Calculated properties

WC predicts that neutral antisite phosphorus on the silicon sublattice (P_Si) in orthorhombic Nb₅Si₂P (space group Fmmm) (32-atom cell) has a DOS near E_F (about ±0.4 eV) of 0.545 states/eV per atom.
DFT-PBEsol predicts that cubic MnRuNiAl(110) (space group F4̄3m) (6.2 Å film) has a work function of 4.7 eV.
DFT-r2SCAN gives gold replacing silver (Au_Ag) in hexagonal LaAg₃Al₂ (space group P6/mmm) (11.1% Au) a DOS near E_F (about ±0.4 eV) of 0.519 states/eV per atom.
DFT-HSE06 predicts that tetragonal ordered Ge₀.₂Si₀.₈(001) (space group I4₁/amd) (13.7 Å film, hydrogen-capped) has a VBM depth below vacuum of 5.2 eV.